Calculated properties

Compound & System & Theory & Remark & Core-level Zn 2p binding-energy shift (relative to its element's mean in the defect-free film) [eV] \\
\hline
indium zinc oxide (amorphous, 1 In per 5 Zn) & Zn atom (neighbours O at 1.94, 2.02, 2.03 and 2.15 Å; nearest metal Zn at 2.84 Å; 2.38 Å from the defect) at interstitial H (charge +1; as a hydroxyl; nearest metals Zn at 2.2 Å, Zn at 2.4 Å, Zn at 2.6 Å, Zn at 2.7 Å and In at 2.8 Å) & LAK ΔSCF on r2SCAN geometries & not checked against measurements; a learned potential made the glass; without the cell's charged background, about 0.2 eV higher per unit of positive charge & 0.46 \\